CaPt3As [I4mm] by r²SCAN => density 12.64 g/cm³, energy above the convex hull of competing phases 37 meV per atom, atomization energy per atom 5.18 eV per atom, density of states at the Fermi level 0.56 per eV per atom
CsScTe3 [P21/c], without spin polarization by r²SCAN => density 4.86 g/cm³, atomization energy per atom 3.41 eV per atom
CaIr2P2 [P3221] by r²SCAN => density 9.06 g/cm³, energy above the convex hull of competing phases -28 meV per atom, atomization energy per atom 5.65 eV per atom
rhombohedral Bi2Te3 [R-3m] by rev-vdW-DF2 => density 7.56 g/cm³, energy above the convex hull of competing phases -46 meV per atom; vs experiment: density 7.7 g/cm³ (tetradymite)
CaScB4C2 [Immm] by r²SCAN => density 2.91 g/cm³, energy above the convex hull of competing phases 246 meV per atom, atomization energy per atom 6.13 eV per atom, density of states at the Fermi level 0.23 per eV per atom
SnGe3Te4 [R3m] by r²SCAN+rVV10 => density 6.10 g/cm³, energy above the convex hull of competing phases 38 meV per atom, atomization energy per atom 3.29 eV per atom
LaCuSi [P-6m2] by r²SCAN+rVV10 => density 6.02 g/cm³, energy above the convex hull of competing phases 12 meV per atom, atomization energy per atom 5.05 eV per atom, density of states at the Fermi level 0.50 per eV per atom
Tl2HgSnTe4 [I-42m] by r²SCAN+rVV10 => density 7.90 g/cm³, energy above the convex hull of competing phases -17 meV per atom, atomization energy per atom 2.66 eV per atom
LaCo3Ni2 [P6/mmm] by r²SCAN => density 8.39 g/cm³, energy above the convex hull of competing phases 101 meV per atom, atomization energy per atom 4.61 eV per atom, density of states at the Fermi level 0.90 per eV per atom
La2AlCl [R-3m] by r²SCAN+rVV10 => density 4.88 g/cm³, energy above the convex hull of competing phases 152 meV per atom, atomization energy per atom 4.46 eV per atom, density of states at the Fermi level 0.82 per eV per atom
SrNi2Ge2 [I4/mmm] by r²SCAN => density 6.52 g/cm³, energy above the convex hull of competing phases -16 meV per atom, atomization energy per atom 4.29 eV per atom, density of states at the Fermi level 0.59 per eV per atom
Ti2NiB2 [Cmmm] by r²SCAN => density 5.59 g/cm³, energy above the convex hull of competing phases 25 meV per atom, atomization energy per atom 6.09 eV per atom, density of states at the Fermi level 0.55 per eV per atom